[PET-OMat-S (machine-learned potential)] Mg2LaPd2 (I4/mmm): G_VRH = 15.40 GPa, Young's modulus (Voigt–Reuss–Hill average) = 42.95 GPa, stiffness matrix element C11 = 79.18 GPa, stiffness matrix element C12 = 60.16 GPa, stiffness matrix element C13 = 56.73 GPa, stiffness matrix element C33 = 108.7 GPa
[PBE0] Cs2Li2MgZnS4 (C222): G_VRH = 18.72 GPa, Young's modulus (Voigt–Reuss–Hill average) = 46.26 GPa, ω_max(Γ) of the simulation cell = 448.7 cm^-1, ΔH_mix relative to CsLiMgS2 (I-4m2) and CsLiZnS2 (I-4m2) = 2.140 meV atom⁻¹, Poisson's ratio ν_H in the Hill approximation = 0.235, polycrystalline longitudinal sound velocity = 3.973 km/s
[PET-OMAD-S (machine-learned potential)] Sc2InN3 (Pmmm): G_VRH = 127.3 GPa, Young's modulus (Voigt–Reuss–Hill average) = 312.9 GPa, Poisson's ratio ν_H in the Hill approximation = 0.229, polycrystalline longitudinal sound velocity = 7.855 km/s, transverse elastic wave velocity in the polycrystal = 4.657 km/s, Debye temperature from elastic constants = 677.7 K
[GGA-PBEsol] InGa5TlSb7 (R3m): G_VRH = 23.98 GPa, Young's modulus (Voigt–Reuss–Hill average) = 61.44 GPa, stiffness matrix element C11 = 81.17 GPa, stiffness matrix element C12 = 30.54 GPa, stiffness matrix element C13 = 27.50 GPa, stiffness matrix element C33 = 88.18 GPa
[r²SCAN] GaAl3P3As (Pm): G_VRH = 51.21 GPa, Young's modulus (Voigt–Reuss–Hill average) = 128.2 GPa, Poisson's ratio ν_H in the Hill approximation = 0.252, Vickers hardness predicted by an empirical model = 7.733 GPa, polycrystalline longitudinal sound velocity = 7.007 km/s
[MACE-MPA-0 (machine-learned potential)] VAu (P4/nmm): G_VRH = 42.58 GPa, Young's modulus (Voigt–Reuss–Hill average) = 116.5 GPa, stiffness matrix element C11 = 164.2 GPa, stiffness matrix element C12 = 135.3 GPa, stiffness matrix element C13 = 134.0 GPa, stiffness matrix element C33 = 187.9 GPa
[PET-OMat-S (machine-learned potential)] CsSnTeS2 (P1): G_VRH = 5.24 GPa, Young's modulus (Voigt–Reuss–Hill average) = 13.64 GPa, ω_max(Γ) of the simulation cell = 424.7 cm^-1, ΔH_mix relative to CsSnS3 (P-1) and CsSnTe3 (P-1) = 39.85 meV atom⁻¹, Poisson's ratio ν_H in the Hill approximation = 0.302, polycrystalline longitudinal sound velocity = 2.211 km/s
[SevenNet-0 (machine-learned potential)] BaCdTiSe4 (P4/nbm): G_VRH = 8.14 GPa, Young's modulus (Voigt–Reuss–Hill average) = 21.33 GPa, stiffness matrix element C11 = 30.74 GPa, stiffness matrix element C12 = 12.32 GPa, stiffness matrix element C13 = 11.58 GPa, stiffness matrix element C33 = 36.24 GPa
[PET-OMAD-S (machine-learned potential)] ZrMo2N (P4/nmm): G_VRH = 117.9 GPa, Young's modulus (Voigt–Reuss–Hill average) = 305.1 GPa, stiffness matrix element C11 = 407.7 GPa, stiffness matrix element C12 = 175.7 GPa, stiffness matrix element C13 = 155.6 GPa, stiffness matrix element C33 = 434.1 GPa
[GGA-PBEsol] Ir3PtSn8 (Pm-3m): G_VRH = 39.22 GPa, Young's modulus (Voigt–Reuss–Hill average) = 106.7 GPa, ω_max(Γ) of the simulation cell = 178.7 cm^-1, Poisson's ratio ν_H in the Hill approximation = 0.360, polycrystalline longitudinal sound velocity = 4.018 km/s, transverse elastic wave velocity in the polycrystal = 1.881 km/s
[PET-OMat-S (machine-learned potential)] InAl3P3Sb (Amm2): G_VRH = 32.95 GPa, Young's modulus (Voigt–Reuss–Hill average) = 84.05 GPa, Poisson's ratio ν_H in the Hill approximation = 0.275, Vickers hardness predicted by an empirical model = 4.976 GPa, polycrystalline longitudinal sound velocity = 5.492 km/s, transverse elastic wave velocity in the polycrystal = 3.059 km/s
[GGA-PBEsol] BaMg2Sb2 (I4/mmm): G_VRH = 18.09 GPa, Young's modulus (Voigt–Reuss–Hill average) = 46.71 GPa, stiffness matrix element C11 = 79.84 GPa, stiffness matrix element C12 = 14.41 GPa, stiffness matrix element C13 = 22.11 GPa
[GGA-PBEsol] RuGa2 (I4/mmm): G_VRH = 101.6 GPa, Young's modulus (Voigt–Reuss–Hill average) = 256.6 GPa, stiffness matrix element C11 = 266.5 GPa, stiffness matrix element C12 = 152.1 GPa, stiffness matrix element C13 = 121.9 GPa, stiffness matrix element C33 = 299.3 GPa
[SevenNet-l3i5 (machine-learned potential)] CaIrAs (P-6m2): G_VRH = 18.66 GPa, Young's modulus (Voigt–Reuss–Hill average) = 51.58 GPa, stiffness matrix element C11 = 178.5 GPa, stiffness matrix element C12 = 153.0 GPa, stiffness matrix element C13 = 51.21 GPa, stiffness matrix element C33 = 44.65 GPa
[PET-OMAD-S (machine-learned potential)] Sn8Si7C (R3m): G_VRH = 26.23 GPa, Young's modulus (Voigt–Reuss–Hill average) = 68.81 GPa, stiffness matrix element C11 = 98.11 GPa, stiffness matrix element C12 = 40.32 GPa, stiffness matrix element C13 = 38.27 GPa, stiffness matrix element C33 = 120.3 GPa
[GGA-PBEsol] Co2P2SeS (P21): G_VRH = 127.8 GPa, Young's modulus (Voigt–Reuss–Hill average) = 305.8 GPa, ω_max(Γ) of the simulation cell = 439.0 cm^-1, ΔH_mix relative to CoPS (P213) and CoPSe (P213) = 15.81 meV atom⁻¹, Poisson's ratio ν_H in the Hill approximation = 0.197, polycrystalline longitudinal sound velocity = 7.501 km/s